Computed values

[GGA-PBEsol] LaZr₂Sn (001) surface (Cmcm, #63), d_slab = 6.6 Å: vacuum work function = 3.4 eV
[LDA] TaMo₂B₂ (100) surface (P4/mbm, #127), d_slab = 12.1 Å: vacuum work function = 4.7 eV
[r²SCAN+SOC] Rh5Pt2 (I4/mmm), (001) surface, 13.4 Å film: vacuum work function = 5.6 eV
[GGA-PBEsol] Ni₂Si (100) surface (P4/nmm, #129), d_slab = 15.3 Å: vacuum work function = 4.8 eV; vs experimental value: Ni2Si (Pnma): work function 4.94 eV
[r²SCAN] CaFeCoC2 (I-4m2), (100) surface, 8.5 Å film: vacuum work function = 4.2 eV
[GGA-PBEsol] MoGaO₄ (110) surface (I4₁md, #109), d_slab = 4.6 Å: vacuum work function = 5.1 eV
[GGA-PBEsol] Cu₄As (110) surface (I4/m, #87), d_slab = 8.2 Å: vacuum work function = 5.1 eV
[r²SCAN] hcp Sn (P63/mmc), (11-20) surface, 10.1 Å film: vacuum work function = 4.0 eV; vs experimental value: Sn (γ, hexagonal): work function 4.28 eV (above about 200 C transition, photoelectric)